First-principles data

NbWV2S8 in Pmm2, neutral Nb interstitial, 24-atom cell by DFT-LDA => mean density of states in a window of roughly ±0.4 eV centred on E<sub>F</sub> 0.324 states/eV per atom, total magnetization of the cell 0.000 Bohr magnetons, largest on-site spin moment 0.000 Bohr magnetons
Ti<sub>5</sub>Ge<sub>2</sub>Sb in I4/mcm, neutral germanium-on-titanium antisite defect (Ge<sub>Ti</sub>) (11-fold site), 32-site supercell by r²SCAN+D3(BJ)-ATM => mean density of states in a window of roughly ±0.4 eV centred on E<sub>F</sub> 0.848 states/eV per atom
La<sub>2</sub>Au in Pnma, substitutional copper on the gold site (Cu<sub>Au</sub>), 1 out of 8 by r²SCAN+rVV10 => mean density of states in a window of roughly ±0.4 eV centred on E<sub>F</sub> 0.886 states/eV per atom
Zr5Ti2N7 in I4/mmm, Ta substituting for Zr (site 2 of 3), 20% Ta by DFT (PBEsol) => mean density of states in a window of roughly ±0.4 eV centred on E<sub>F</sub> 0.403 states/eV per atom
Sc2CrPt9 in P4/mmm, neutral B interstitial, 24-atom cell by DFT (PBEsol) => mean density of states in a window of roughly ±0.4 eV centred on E<sub>F</sub> 0.680 states/eV per atom, spin polarisation near the Fermi level 42.11 %, total magnetization of the cell 5.677 Bohr magnetons, largest on-site spin moment 2.968 Bohr magnetons
IrGe<sub>4</sub> in P3<sub>1</sub>21, substitutional scandium on the iridium site (Sc<sub>Ir</sub>), with 16.7% scandium by HSEsol => mean density of states in a window of roughly ±0.4 eV centred on E<sub>F</sub> 0.240 states/eV per atom
Ba<sub>3</sub>SrRu<sub>2</sub>O<sub>9</sub> in P-3m1 by DFT-LDA => mean density of states in a window of roughly ±0.4 eV centred on E<sub>F</sub> 0.599 states/eV per atom, largest on-site spin moment 0.001 Bohr magnetons
LaRh2B2N in I4/mmm by MS-PBEl => mean density of states in a window of roughly ±0.4 eV centred on E<sub>F</sub> 0.166 states/eV per atom
Y<sub>2</sub>Ir<sub>3</sub>Ga in R-3m, neutral iridium-on-yttrium antisite defect (Ir<sub>Y</sub>), 48-site supercell by DFT (PBEsol) => mean density of states in a window of roughly ±0.4 eV centred on E<sub>F</sub> 0.686 states/eV per atom
Mg<sub>2</sub>B in P-3m1, substitutional gallium on the boron site (Ga<sub>B</sub>), 1 out of 18 by rev-vdW-DF2 => mean density of states in a window of roughly ±0.4 eV centred on E<sub>F</sub> 0.286 states/eV per atom
La<sub>4</sub>CuZn in P4/mmm, substitutional nickel on the copper site (Ni<sub>Cu</sub>), 1 out of 4 by DFT (PBEsol) => mean density of states in a window of roughly ±0.4 eV centred on E<sub>F</sub> 1.232 states/eV per atom
Ni5Sn in R32 by TM (remark: doubtful: the average over energy may be far from the value at the Fermi level itself, and can even change the other way) => mean density of states in a window of roughly ±0.4 eV centred on E<sub>F</sub> 1.424 states/eV per atom